{"compound": "CoV2S6", "space_group": "C2/m", "method": "HSE06 hybrid DFT", "calculated band gap [eV]": 0.00}